Simulation summary

ordered Sn0.25Si0.75 (Cm) ((001) in-plane biaxial strain of +3%) was studied in SevenNet-0 (machine-learned potential), where its lowest optical phonon at the zone centre (negative if imaginary) equals 66.96 cm⁻¹.
Within r2SCAN, KHgInBr6 (P312) is found to have a lowest optical phonon at the zone centre (negative if imaginary) of 27.78 cm⁻¹, a mean electronic relative permittivity of 3.388 and a long-wavelength refractive index (mean over directions) of 1.841.
MoSbAs (Cmc21) was studied in PBEsol, where its lowest optical phonon at the zone centre (negative if imaginary) equals 107.4 cm⁻¹.
NiIn2 (Fm-3m) ((001) in-plane biaxial strain of +1%) was studied in WC, where its lowest optical phonon at the zone centre (negative if imaginary) equals 144.2 cm⁻¹.